Calculated properties

r²SCAN+rVV10 run on GaAs(110)-supported Sn_2 cluster (bare support), minimum-energy surface-parallel geometry finished: shortest Sn-Sn distance within the cluster = 2.87 Å, shortest distance to a surface As atom = 2.77 Å, net Bader charge on the cluster = 0.38 e, net Hirshfeld spin moment on the cluster = 0.0 μB, adhesion energy against the free cluster frozen in this shape (positive if bound) = 3.22 eV